Crystal; Space group; System; Theory; Largest displacement magnitude among host-lattice atoms [Å]
A15 Nb3Pt; Pm-3n; neutral H(i), supercell of 32 atoms; PBEsol; 0.182
WCo3; Pm-3m; neutral C interstitial, 32-atom cell; PBE; 0.066
ordered Ge0.5Si0.5O2; C2221; neutral F(i), supercell of 24 atoms; PBE; 0.481
BaTiO3 (barium titanate); Amm2; neutral F(i), supercell of 30 atoms; PBE; 1.396
Ge2SiC3; Cm; neutral V(C) (site 1 of 3), supercell of 36 atoms; r2SCAN; 0.278
HfNb3C4; R-3m; neutral C(i), supercell of 32 atoms; PBEsol; 0.344
In2GeSiO7; Cm; neutral Ge(i), supercell of 33 atoms; PBEsol; 0.773
HfZrTiGeO8; I-4; neutral F interstitial, 24-atom cell; PBEsol; 0.520